We ran r²SCAN+rVV10 on amorphous Si0.69Zr0.24B0.07OxNy (N/(N+O) = 0.3) (remark: a learned potential made the glass) and found that its constant-volume specific heat (harmonic approximation, 500 K) is 0.790 kJ/(kg K) and its constant-volume specific heat (harmonic approximation, 600 K) is 0.840 kJ/(kg K).
When amorphous As28Sb8Se24Te40 is calculated with r²SCAN+rVV10 (remark: a learned potential made the glass; this method failed its lab check; its conductivities tend to be low), the Allen-Feldman thermal conductivity at 300 K is 0.137 W/(m K) and the thermal diffusivity (300 K) is 0.109 mm²/s.
When amorphous Al57Si36P7 oxide is calculated with r²SCAN+rVV10 (remark: a learned potential made the glass), the constant-volume specific heat (harmonic approximation, 500 K) is 0.990 kJ/(kg K) and the constant-volume specific heat (harmonic approximation, 600 K) is 1.05 kJ/(kg K).
We ran r²SCAN+rVV10 on amorphous Ti0.66Hf0.19Y0.15O1.925 (remark: a learned potential made the glass) and found that its mean Z*_Hf is 5.26 e, its mean Z*_O is -2.58 e, its mean Z*_Ti is 5.04 e and its mean Z*_Y is 4.17 e.
We ran r²SCAN+rVV10 on amorphous Ga22S30Se27Te21 (remark: a learned potential made the glass) and found that its constant-volume specific heat (harmonic approximation, 500 K) is 0.332 kJ/(kg K) and its constant-volume specific heat (harmonic approximation, 600 K) is 0.335 kJ/(kg K).
When amorphous Al0.51La0.33Ta0.16O1.66 is calculated with r²SCAN+rVV10 (remark: a learned potential made the glass), the constant-volume specific heat (harmonic approximation, 500 K) is 0.502 kJ/(kg K) and the constant-volume specific heat (harmonic approximation, 600 K) is 0.522 kJ/(kg K).
We ran r²SCAN+rVV10 on amorphous Si0.53Ca0.47OxNy (N/(N+O) = 0.16) (remark: a learned potential made the glass; this method failed its lab check; its conductivities tend to be low) and found that its Allen-Feldman thermal conductivity at 600 K is 1.03 W/(m K).
We ran a learned potential on amorphous Si0.59Al0.27Y0.14OxNy (N/(N+O) = 0.18) and found that its density is 3.014 g/cm^3, its atomic density is 77.419 atoms/nm³ and its mean cationic coordination number is 4.416.